Calculations on a neutral silver vacancy defect (VAg) in Au2AgAlTe4 (space group I-42m, No. 121) (32-atom simulation cell) with DFT-r2SCAN yield an average nearest-neighbor outward relaxation at the defect site of -0.224 Å and a maximum host-atom displacement Δr_max of 0.230 Å.

Calculations on the GaNbO4(010) surface (space group Pnc2, No. 30) (thickness t = 9.3 Å) with DFT-HSE06 yield a calculated E_gap of 4.86 eV.

Calculations on the Fe7Ir(100) surface (space group I4/mmm, No. 139) (thickness t = 4.0 Å) with DFT-r2SCAN yield a mean nearest-neighbor separation of 2.445 Å, a slab thickness between the outermost nuclei of 2.305 Å and a shortest nearest-neighbor distance of 2.414 Å.

Calculations on As substituting for Se (site 3 of 3) in K2TeSe3 (space group P21/c) (1 in 12) with TASK (remark: doubtful) yield a cell spin magnetic moment of 0.500 μ_B and a maximum local spin moment of 0.164 μ_B.

With PET-MAD-S 1.6 (machine-learned potential), we obtain for the K2N2F(010) surface (space group C2/m, No. 12) (thickness t = 7.6 Å) a surface formation energy of 0.36 J/m^2.

Calculations on a neutral sodium-on-gallium antisite defect (NaGa) in NaIn2GaI4 (space group P2/m, No. 10) (vs. pure elements, 32 atoms/cell) with vdW-DF-C09 (remark: doubtful: it includes the strain energy of another functional's geometry) yield a formation energy E_f of -1.86 eV.

With DFT-r2SCAN, we obtain for a boron substitutional on carbon (BC) (site 4 of 4) in Hf5Ta2C7 (space group C2/m, No. 12) (1 in every 21 substituted) an energy of substitution of 1.22 eV.

Calculations on Cd substituting for Al in Sr3Al2As4 (space group C2/c) (1 in 8) with r2SCAN+rVV10 yield a calculated largest spacing between adjacent energy levels near the Fermi level of 1.480 eV and a calculated energy gap between occupied and unoccupied states of 0.000 eV.

Calculations on the CaLa2HfO6(010) surface (space group P2_1/c, No. 14) (thickness t = 9.0 Å) with DFT-PBEsol yield an ionization potential (IP) of 5.35 eV.

With TASK, we obtain for the YMoN3(010) surface (space group P2_1/m, No. 11) (thickness t = 7.3 Å) an ionization potential (IP) of 4.04 eV.

Calculations on a (110) film of Cr4Al (about 9 Å thick ({310} on the underlying cubic axes), with Mn for the outermost Cr) with SOGGA (remark: doubtful) yield a net magnetic moment μ of 0.34 μ_B/atom.

With CAM-B3LYP, we obtain for a cadmium substitutional on lutetium (CdLu) in YLu2TaO7 (space group Cmcm, No. 63) (1 in every 8 substituted) a calculated energy gap between occupied and unoccupied states of 4.882 eV, a cell spin magnetic moment of 1 μ_B and a maximum local spin moment of 0.797 μ_B.

Calculations on Mg4ZnIn5 (space group P-1, No. 2) with DFT-PBEsol (remark: doubtful) yield a density of states within about 0.2 eV of the Fermi energy of 0.367 states/eV per atom.

With r2SCAN+SOC, we obtain for Mg4Ag6InHg (space group P2/m) (remark: doubtful: it includes the strain energy of another functional's geometry) a formation enthalpy of -0.17 eV/atom.

With DFT-r2SCAN, we obtain for a strontium substitutional on barium (SrBa) in BaCaAu2 (space group P4/mmm, No. 123) (1 in every 8 substituted) a density of states within about 0.4 eV of the Fermi energy of 0.635 states/eV per atom.

Calculations on the Mg2Cd3S5(100) surface (space group I-4m2, No. 119) (thickness t = 6.1 Å) with DFT-PBEsol yield a calculated E_gap of 2.00 eV.

With WC, we obtain for YSc2GaO (space group Cmcm, No. 63) a density of states within about 0.4 eV of the Fermi energy of 0.766 states/eV per atom.

With DFT-HSE06, we obtain for the CoPt2O6(10-10) surface (space group P-31m, No. 162) (thickness t = 13.2 Å) a maximum local spin moment of 3.121 μ_B.

With DFT-PBEsol, we obtain for a (10-11) film of Cr8Ru5 (about 8 Å thick) an E_vac − EF of 4.55 eV.

Calculations on a selenium substitutional on phosphorus (SeP) in Cr4GeC2P (space group P-6m2, No. 187) (1 in every 4 substituted) with MACE-MPA-0 (machine-learned potential) yield an energy of substitution of 0.82 eV.

Calculations on a gold substitutional on platinum (AuPt) (site 1 of 2) in D024 TiPt3 (dopant: Au, 2.78%) with DFT-PBEsol yield a density of states within about 0.4 eV of the Fermi energy of 0.575 states/eV per atom.

With DFT-HSE06, we obtain for the (100) surface of Rh4CoNi5 (space group C2/m) (12.8 Å film) a calculated E_gap of 0.00 eV.

Calculations on Hf4Cu3AgGe8 (space group I-42m, No. 121) with DFT-PBEsol yield a density of states within about 0.4 eV of the Fermi energy of 0.359 states/eV per atom and a mixing energy relative to HfCuGe2 and HfAgGe2 in the P4/nmm structure of 13.45 meV per atom.

With DFT-r2SCAN, we obtain for the TaNbWMo(110) surface (space group P4mm, No. 99) (thickness t = 6.8 Å) a surface formation energy of 3.01 J/m^2.